First-principles data

Within r2SCAN, Hf<sub>3</sub>GaC<sub>2</sub> [P6<sub>3</sub>/mmc, #194] is found to have a r2SCAN electron-phonon resistivity at room temperature in the lowest-resistivity direction of 15.47 μΩ·cm. MgHg<sub>3</sub>S<sub>4</sub> [P-43m, #215] was studied in r²SCAN+rVV10, where its ρ equals 6.32 g cm⁻³, its energy relative to the most stable decomposition products equals 54 meV atom⁻¹ and its cohesive energy (E<sub>coh</sub>) equals 2.60 eV/atom. Within a fit to the RPA's screening (on r²SCAN's bands), BaTi<sub>4</sub>O<sub>9</sub> (barium tetratitanate) [Pmmn, #59] is found to have a reciprocal screening length of 1.39 Å⁻¹. wurtzite mercury selenide was studied in r²SCAN+rVV10, where its net magnetization equals 0.0 Bohr magnetons per atom. Within r2SCAN, Ag<sub>2</sub>In [P4<sub>2</sub>/mnm, #136] is found to have a ρ of 9.65 g cm⁻³, an energy relative to the most stable decomposition products of 33 meV atom⁻¹, a cohesive energy (E<sub>coh</sub>) of 2.74 eV/atom and a Fermi-level density of states of 0.25 per eV per atom. Within Boltzmann equation in r²SCAN, with Ca's mass set to 120, double perovskite Ca<sub>2</sub>ScNbO<sub>6</sub> (temperature: 300, mass of: Ca, mass: 120.0) is found to have a share of κ<sub>lat</sub> due to interband phonon tunnelling at room temperature (r2SCAN, Boltzmann equation, mass substitution on one element) of 14.00 %, a four-phonon scattering fraction for heat-carrying modes at room temperature from the Boltzmann transport equation with r2SCAN and an altered atomic mass for one element of 10.0 %, a phonon mean free path at 50% cumulative lattice thermal conductivity at room temperature (BTE, r2SCAN, one element's mass changed) of 48.1 nm, an a-axis lattice thermal conductivity κ<sub>lat</sub> at room temperature with mass substitution on one element (r2SCAN, phonon BTE) of 3.98 W/m-K, a κ<sub>l</sub>,b (300 K, BTE, r2SCAN, mass substitution on one element) of 3.84 W/m-K and a phonon thermal conductivity in the c direction at room temperature from the BTE with r2SCAN force constants and one element assigned a different mass of 4.32 W/m-K. Within r2SCAN, Mg3Ga2S6 [R3] is found to have a net magnetization of 0.0 Bohr magnetons per atom. Ga<sub>7</sub>BN<sub>8</sub> [Cm, #8] was studied in r2SCAN, where its B<sub>0</sub> equals 209 GPa. Within the Bethe-Salpeter equation for an X-ray absorption spectrum (on r²SCAN's bands), LaSb<sub>3</sub>O<sub>9</sub> [Cmcm, #63] (remark: at one of O's 4 sites) is found to have a BSE-calculated cross-section σ at the first peak of the oxygen K-edge NEXAFS spectrum of 1.47 Mb. Ag2MgGeS4 [I-4] was studied in r²SCAN+rVV10, where its average volume per atom equals 22 A^3/atom. Within r²SCAN+U, Ca3Cu2O5 [Immm] is found to have a B<sub>0</sub> of 128 GPa. the (2-1-12) SrMn<sub>2</sub>F<sub>6</sub> surface [P-31m, #162] was studied in r²SCAN+U, where its surface energy σ equals 0.5 J m⁻².